S-doped Σ7 (321)[-111] symmetric tilt grain boundary of fcc Rh, GB solute coverage = 1.23 atoms nm⁻² | GGA-PBEsol (remark: the same calculation in r2SCAN missed its lab check) | E<sub>seg</sub> at the most stable site (reference: most stable site in bulk Rh, negative = bound) -1.66 eV
surface reaction CHCHCHCHCHCC(ads) + O(ads) → CCHCHCHCHCC(ads) + OH(ads) on Mo(110) | optB88-vdW//rev-vdW-DF2 (remark: the same calculation in rev-vdW-DF2 missed its lab check) | reaction barrier referenced to the separately adsorbed reactants 1.61 eV
amorphous InGaZnO4 (cooled at 3 K/ps), O atom (bonded to 2 In, 1 Ga and 1 Zn; 2.44 Å from the defect) at interstitial H (charge -1; as H on metal; nearest metals Zn at 1.6 Å, Zn at 1.7 Å, Ga at 2.7 Å, In at 2.9 Å and In at 3.3 Å) | r²SCAN (remark: such values missed their lab check; a learned potential made the glass; usually not the lowest form at this charge; the sign means little, as η is near 1) | ¹⁷O quadrupolar coupling constant C_Q 2.64 MHz | EFG asymmetry parameter η 0.95
F-for-O substitution in amorphous In-Zn oxide with 1 In to every 2 Zn, mean over sites, E<sub>F</sub> = E<sub>CBM</sub>, vs. ½F<sub>2</sub> and ½O<sub>2</sub> | r²SCAN (remark: a learned potential made the glass; not checked against measurements; the sites that gave a value needn't be typical; some sites trap no further electrons; some of its traps are shallow in r2SCAN, and may ionise in a larger cell) | defect formation energy, q = -1 0.82 eV
the aqueous cleavage of the Si-N bond of Si(OH)2-NH in the ring Si(OH)2NH(SiH2NH) (a cluster model of silicon nitride) by HF, 3 further explicit waters, etchant at 1 mol/L, direct path with no adduct | LC-ωPBE-D3(BJ)/SMD//B3LYP-D4 (remark: this method missed its lab check; ωB97M-V's Si-N barriers are far below those from measured etch rates) | ΔG‡ at 25 °C (maximum rise in G from the reactants or any prior on- or off-path minimum) 56.5 kJ/mol | per-bond log10 TST rate (rate in s⁻¹) for 1 M etchant at T = 25 °C 2.9
the gas-phase reaction SeH(OMe) → SeH + OMe | CCSD(T)//PBE0-D3(BJ) (remark: not checked against measurements) | bond-breaking enthalpy at 298 K 213.8 kJ/mol
sapphire (Al<sub>2</sub>O<sub>3</sub>), point defect F<sub>O</sub> | DD-RSH-CAM (remark: this charge state isn't settled) | F–Al nearest-neighbour bond length for charge +1 1.95 Å | Δr(F) from the lattice site, q = +1 0.11 Å | F–Al nearest-neighbour bond length for charge -1 1.70 Å | Δr(F) from the lattice site, q = -1 1.14 Å
amorphous ternary oxide containing indium and gallium in a mole ratio of 3 to 1, O atom (bonded to 2 In and 1 Ga at 1.79 to 2.12 Å), non-defective cell, melt-quench realization 2 | r2SCAN with semicore states (remark: such values missed their lab check; a learned potential made the glass) | ¹⁷O quadrupolar coupling constant C_Q 4.58 MHz